{"formula": "Zn6SeTe5", "sg": "R3", "xc": "GGA-PBEsol", "bulk modulus [GPa]": 52}
{"formula": "Ca2EuZn2Ga", "sg": "I4/mmm", "xc": "PET-OMat-S (machine-learned potential)", "bulk modulus [GPa]": 34}
{"formula": "Pb2CdSnTe4", "sg": "R-3m", "xc": "PET-OMat-S (machine-learned potential)", "bulk modulus [GPa]": 39}
{"formula": "Rb2AuLiSe2", "sg": "C2/m", "xc": "GGA-PBEsol", "bulk modulus [GPa]": 14}